First-principles data

According to RPBE on rescaled r2SCAN geometries, a free-standing 0.71 nm thick (111) film of Ag (Fm-3m) (3 atomic layers, with 6.9 N atoms/nm² adsorbed in an ordered layer on the top face) (remark: not checked against measurements) has an energy of adsorption per nitrogen atom from 1/2 N$_2$, negative when bound, neglecting zero-point vibrations of 3.42 eV.
According to PBEsol on rescaled r2SCAN geometries, a free-standing 0.69 nm thick (100) film of NbAs (I4$_1$md, No. 109) (4 atomic layers, with 2.4 N atoms/nm² adsorbed in an ordered layer on the top face) (remark: not checked against measurements) has an energy of adsorption per nitrogen atom from 1/2 N$_2$, negative when bound, neglecting zero-point vibrations of -2.87 eV.